{"compound": "Ca-Ir-Bi compound CaIr4Bi12", "space_group": "Im-3, cubic", "method": "r2SCAN+rVV10", "CIELAB lightness L*": 81, "CIELAB a*": 0.00, "color parameter b*": 1, "C*_ab": 1}